cubic strontium titanate [Pm$\bar{3}$m, No. 221] by rigid-ion Morse (force field) → bulk modulus 169 GPa [observed: bulk modulus = 172 GPa]
V$_{2}$MoRu$_{3}$Si$_{3}$ [Amm2, No. 38] by BLYP → formation energy -0.3 eV/atom